DFT results

Q: What does r²SCAN give for H_i in a-InGaZnO₄ (number of atoms: 168, sample index: 5, Fermi level: CBM, reference: ½H₂) (remark: a learned potential made the glass; the activation energy is too high, to judge by measurements)?
A: The lowest formation energy plus long-range migration barrier (charge +1) is 0.01 eV.